Within GGA-PBE, the Co-Cu compound CoCu3 (Pm-3m) is found to have a crystal density of 8.774 g cm⁻³, an avg. NN distance r_NN of 2.556 angstrom, a lattice constant a of 3.615 angstrom, a mean separation ⟨d⟩ between cobalt and its 12 closest neighbors of 2.556 angstrom and a mean separation ⟨d⟩ between copper and its 12 closest neighbors of 2.556 angstrom.
hafnium tin oxide (HfSnO4) (Pmn2_1) was studied in MACE-MPA-0+D3(BJ) (machine-learned potential), where its average volume per atom equals 12.5 Å³ per atom.
Si substituting for Al in AlN (Fm-3m) (1 in 16) was studied in optB86b-vdW (remark: doubtful: the moment doesn't fit the electron count, so bands are partly filled on this k-mesh), where its total spin moment per cell equals 0.573 μ_B and its largest on-site spin moment equals 0.188 μ_B.
The (100) surface of strontium iron oxide (SrFe2O3) (Cmmm) (5.8 Å slab) was studied in GGA-PBEsol, where its net magnetization equals 1.11 μ_B/atom.
Within GGA-PBEsol, the (110) surface of rock-salt NaCl (11.9 Å slab) is found to have an avg. NN distance r_NN of 2.738 angstrom, a height difference between the highest and lowest nuclei in the film of 9.979 angstrom and a shortest interatomic distance of 2.694 angstrom.
Within GGA-PBE, SnSiGe2O8 (P-1) is found to have a m_e* of 0.19 m₀.
Within GGA-PBEsol, LaO (F-43m) (remark: doubtful) is found to have a density of states within about 0.4 eV of the Fermi energy of 1.306 states/eV per atom.
Within GGA-PBE, a neutral K vacancy in KBe2BO3F2 (R32) (36-atom cell, from the pure elements) is found to have a defect formation enthalpy ΔH_f of 6.21 eV.
Experiment gives BN (cubic, F-43m) an electron affinity of -0.3 eV. The (11-20) surface of w-BN (P6_3mc) (6.4 Å slab) was studied in HSE03, where its conduction band minimum below the vacuum level equals 2.44 eV.
Cd6S5Se (Cm) was studied in GGA-PBEsol, where its calculated electronic band gap equals 0.92 eV.
Within GGA-PBE, La4PN3 (Pm-3m) (remark: doubtful: the cell and its end members may not have kept one structure) is found to have a mixing enthalpy with respect to Fm-3m LaN and Fm-3m LaP of 232.4 meV atom⁻¹.
A 2D form of Sb2SSeTe (R3m) (1 monolayer) was studied in r2SCAN+D3(BJ), where its avg. NN distance r_NN equals 2.853 angstrom, its vertical height h between the lowest and highest atoms equals 6.845 angstrom and its lattice constant a equals 4.053 angstrom.
Within GGA-PBEsol, a substitutional Ta impurity at the Ti site in titanium gold copper silicide (Ti2AuCuSi4) (P-4m2) (1/8 substitution) is found to have a density of states within about 0.4 eV of the Fermi energy of 0.404 states/eV per atom.
Within revTPSS, IrPd (P4/mmm) is found to have a ρλ product along [001] of 4.859 10⁻¹⁶ Ω m².
Within r²SCAN, a neutral Al-on-Cu antisite (next to 7 Al, 3 Cu and 1 Pt) in PtNi2Cu2Al5 (P3m1) (30-atom cell) is found to have a density of states within about 0.4 eV of the Fermi energy of 0.266 states/eV per atom.
A neutral S monovacancy (next to 3 Mo) in molybdenum tungsten sulfide (MoWS4) (P-6m2) (simulation box of 24 atoms) was studied in PBE+D3(BJ), where its mean outward NN displacement Δr around the defect equals -0.026 angstrom and its largest host-atom relaxation distance equals 0.038 angstrom.
Within MACE-MPA-0 (machine-learned potential), the (100) surface of Cu2MnSn (Ama2) (6.4 Å film) (remark: not the ground state) is found to have a surface energy γ of 0.89 J/m2.
Neutral Pt on the Se site in Pt2S2SeTe (P3m1) (supercell size: 24 atoms, reference: pure elements) was studied in rev-vdW-DF2, where its defect formation enthalpy ΔH_f equals 0.93 eV.
Within GGA-PBEsol, Zn substituting for Al (site 1 of 3) in LiCu3Al4O8 (C2) (1 in 8) is found to have a total spin moment per cell of 0.999 μ_B and a largest on-site spin moment of 0.274 μ_B.
A 2D form of Bi2SbGaTe6 (Cm) (2L) was studied in LDA, where its conduction band minimum below the vacuum level equals 4.87 eV.
indium gallium antimonide (InGaSb2) (P3m1) was studied in GGA-PBE, where its wavenumber of the lowest-lying optical phonon at the Brillouin zone centre (negative if imaginary) equals 32.79 1/cm.
In the lab, bulk GaAs0.5Sb0.5 (alloy, F-43m) shows a band gap of 0.81 eV. The (11-20) surface of CuPt-type Ga2AsSb (8.5 Å slab) was studied in GGA-PBE, where its calculated electronic band gap equals 0.77 eV.
Within GGA-PBE, hafnium titanium sulfide (HfTiS4) (Pc) is found to have a formation energy from the elements of -1.31 eV/atom.
The (100) surface of InScO3 (C2/m) (11.5 Å film) was studied in LDA, where its conduction band minimum below the vacuum level equals 4.57 eV.